formula  space group  theory  remark  result
tetragonal Y₂Pt₄CuAl₃  #115  r2SCAN  -  elastic tensor component C11 173 GPa; elastic tensor component C12 133 GPa; elastic tensor component C13 116 GPa; elastic tensor component C33 195 GPa; elastic tensor component C44 46.5 GPa; elastic tensor component C66 64.7 GPa
trigonal CsAgSnF₆  #149  r2SCAN  -  elastic tensor component C11 37.4 GPa; elastic tensor component C12 31.3 GPa; elastic tensor component C13 15.7 GPa; elastic tensor component C33 21.3 GPa; elastic tensor component C44 10.1 GPa; elastic tensor component C15 -3.4 GPa
C34H20F4O2  P-1  r2SCAN+rVV10  -  elastic tensor component C24 3.8 GPa; elastic tensor component C25 6.3 GPa; elastic tensor component C26 6.1 GPa; elastic tensor component C34 5.8 GPa; elastic tensor component C35 -8.9 GPa; elastic tensor component C36 -5.1 GPa
triclinic VN₃S₂Br₂  #2  r2SCAN+rVV10  -  elastic tensor component C24 -4.4 GPa; elastic tensor component C25 4.1 GPa; elastic tensor component C26 -4.5 GPa; elastic tensor component C34 -4.1 GPa; elastic tensor component C35 -2.2 GPa; elastic tensor component C36 2.4 GPa
BaCa2AgF8  P-1  r2SCAN  -  elastic tensor component C11 93.3 GPa; elastic tensor component C12 38.6 GPa; elastic tensor component C13 44.3 GPa; elastic tensor component C22 111 GPa; elastic tensor component C23 40.1 GPa; elastic tensor component C33 85.4 GPa
monoclinic MgPTe₃  #12  r2SCAN+rVV10  -  elastic tensor component C44 7.1 GPa; elastic tensor component C55 7.3 GPa; elastic tensor component C66 24.8 GPa; elastic tensor component C15 1.0 GPa; elastic tensor component C25 -1.1 GPa; elastic tensor component C35 -0.2 GPa
Y6SnGe2S3  C2/m  r2SCAN  -  elastic tensor component C11 153 GPa; elastic tensor component C12 34.1 GPa; elastic tensor component C13 23.8 GPa; elastic tensor component C22 118 GPa; elastic tensor component C23 62.3 GPa; elastic tensor component C33 129 GPa
orthorhombic Sc₇Al₃  #71  r2SCAN  -  elastic tensor component C44 23.2 GPa; elastic tensor component C55 50.2 GPa; elastic tensor component C66 54.8 GPa
triclinic C₂₄H₁₈CuN₈O₂  #2  r2SCAN+rVV10  -  elastic tensor component C44 16.9 GPa; elastic tensor component C55 6.5 GPa; elastic tensor component C66 7.1 GPa; elastic tensor component C14 0.2 GPa; elastic tensor component C15 -0.3 GPa; elastic tensor component C16 -0.3 GPa
monoclinic Mn₂Pd₆Sb  #12  r2SCAN  -  elastic tensor component C44 49.8 GPa; elastic tensor component C55 32.7 GPa; elastic tensor component C66 67.1 GPa; elastic tensor component C15 18.1 GPa; elastic tensor component C25 -12.0 GPa; elastic tensor component C35 -20.6 GPa
monoclinic VSbF₅  #15  r2SCAN+U  -  elastic tensor component C11 68.1 GPa; elastic tensor component C12 7.6 GPa; elastic tensor component C13 34.8 GPa; elastic tensor component C22 65.1 GPa; elastic tensor component C23 38.1 GPa; elastic tensor component C33 111 GPa
tetragonal Mo₂AlSi  #99  r2SCAN  -  elastic tensor component C11 341 GPa; elastic tensor component C12 115 GPa; elastic tensor component C13 149 GPa; elastic tensor component C33 356 GPa; elastic tensor component C44 167 GPa; elastic tensor component C66 156 GPa
tetragonal CaNiGe₃  #107  r2SCAN  -  elastic tensor component C11 130 GPa; elastic tensor component C12 66.3 GPa; elastic tensor component C13 64.3 GPa; elastic tensor component C33 145 GPa; elastic tensor component C44 43.8 GPa; elastic tensor component C66 40.6 GPa
UCo2Si2  I4/mmm  r2SCAN  -  elastic tensor component C11 262 GPa; elastic tensor component C12 98.8 GPa; elastic tensor component C13 93.8 GPa; elastic tensor component C33 290 GPa; elastic tensor component C44 102 GPa; elastic tensor component C66 104 GPa
monoclinic PtAu₃  #12  r2SCAN  -  elastic tensor component C46 9.5 GPa
monoclinic La₃Ni₄Cu₂  #12  r2SCAN  -  elastic tensor component C44 30.4 GPa; elastic tensor component C55 16.5 GPa; elastic tensor component C66 18.6 GPa; elastic tensor component C15 -8.7 GPa; elastic tensor component C25 3.3 GPa; elastic tensor component C35 6.7 GPa
alpha-sodium carbonate  -  r2SCAN  elastically unstable  elastic tensor component C11 124 GPa; elastic tensor component C12 45.5 GPa; elastic tensor component C13 28.8 GPa; elastic tensor component C33 52.1 GPa; elastic tensor component C44 -36.1 GPa
orthorhombic ZrCoAl  #62  r2SCAN  -  elastic tensor component C11 202 GPa; elastic tensor component C12 119 GPa; elastic tensor component C13 113 GPa; elastic tensor component C22 199 GPa; elastic tensor component C23 120 GPa; elastic tensor component C33 232 GPa
triclinic BaPdF₅  #2  r2SCAN  -  elastic tensor component C24 -5.1 GPa; elastic tensor component C25 0.5 GPa; elastic tensor component C26 2.2 GPa; elastic tensor component C34 -6.3 GPa; elastic tensor component C35 -1.4 GPa; elastic tensor component C36 -5.9 GPa
orthorhombic MgFeSn₂  #63  r2SCAN  -  elastic tensor component C11 66.5 GPa; elastic tensor component C12 52.7 GPa; elastic tensor component C13 52.9 GPa; elastic tensor component C22 114 GPa; elastic tensor component C23 35.9 GPa; elastic tensor component C33 121 GPa
triclinic K₄CoMo₄O₁₅  #2  r2SCAN+U  -  elastic tensor component C24 0.1 GPa; elastic tensor component C25 -1.5 GPa; elastic tensor component C26 -1.3 GPa; elastic tensor component C34 0.2 GPa; elastic tensor component C35 1.7 GPa; elastic tensor component C36 1.1 GPa
cubic Cr₃RhN  #221  r2SCAN  -  elastic tensor component C11 322 GPa; elastic tensor component C12 80.6 GPa; elastic tensor component C44 88.1 GPa
orthorhombic aluminum oxychloride (AlOCl)  #59  r2SCAN+rVV10  -  elastic tensor component C11 223 GPa; elastic tensor component C12 74.6 GPa; elastic tensor component C13 9.9 GPa; elastic tensor component C22 226 GPa; elastic tensor component C23 11.5 GPa; elastic tensor component C33 37.3 GPa
cubic Ba₂OsO₆  #225  r2SCAN  -  elastic tensor component C11 94.5 GPa; elastic tensor component C12 48.8 GPa; elastic tensor component C44 28.9 GPa
triclinic C₇H₁₂N₂O₂  #2  r2SCAN+rVV10  -  elastic tensor component C45 -3.2 GPa; elastic tensor component C46 -2.8 GPa; elastic tensor component C56 4.3 GPa
monoclinic Ba₂Mn(OH)₆  #14  r2SCAN+U  -  elastic tensor component C11 58.0 GPa; elastic tensor component C12 35.5 GPa; elastic tensor component C13 39.9 GPa; elastic tensor component C22 58.2 GPa; elastic tensor component C23 31.8 GPa; elastic tensor component C33 72.7 GPa
trigonal CsRbTeF₆  #143  r2SCAN  -  elastic tensor component C15 -1.2 GPa
monoclinic La₃Cu₄Au₂  #12  r2SCAN  -  elastic tensor component C44 18.7 GPa; elastic tensor component C55 24.2 GPa; elastic tensor component C66 18.2 GPa; elastic tensor component C15 -8.3 GPa; elastic tensor component C25 -18.1 GPa; elastic tensor component C35 -8.5 GPa
tetragonal Sr₂Rh₃IrGa₄  #115  r2SCAN  -  elastic tensor component C11 163 GPa; elastic tensor component C12 67.3 GPa; elastic tensor component C13 90.9 GPa; elastic tensor component C33 144 GPa; elastic tensor component C44 37.8 GPa; elastic tensor component C66 35.4 GPa
MnPd14Sn  P4/mmm  r2SCAN  -  elastic tensor component C11 257 GPa; elastic tensor component C12 106 GPa; elastic tensor component C13 160 GPa; elastic tensor component C33 208 GPa; elastic tensor component C44 77.0 GPa; elastic tensor component C66 25.6 GPa
hexagonal ordered W₀.₈₇₅Mo₀.₁₂₅Se₂  #187  r2SCAN+rVV10  -  elastic tensor component C11 201 GPa; elastic tensor component C12 42.9 GPa; elastic tensor component C13 11.1 GPa; elastic tensor component C33 48.3 GPa; elastic tensor component C44 16.0 GPa
cubic MgNbFe₄  #216  r2SCAN  -  elastic tensor component C11 238 GPa; elastic tensor component C12 96.8 GPa; elastic tensor component C44 102 GPa